Computed values

Crystal, Space group, Theory, Cell volume per atom [Å^3/atom]
TaV3C4 (tantalum vanadium carbide), Pm-3m, MACE-MPA-0 (machine-learned potential), 10